Simulation summary

DFT-r2SCAN run on Pd2Ge3 [Pnma] finished: optical reflectivity R at 450 nm = 58 %, optical reflectivity R at 550 nm = 59 %, optical reflectivity R at 633 nm = 59 %, optical reflectivity R at 650 nm = 58 %
DFT-r2SCAN run on CaRu2Sb3 [Cmcm] finished: optical reflectivity R at 450 nm = 46 %, optical reflectivity R at 550 nm = 47 %, optical reflectivity R at 633 nm = 46 %, optical reflectivity R at 650 nm = 46 %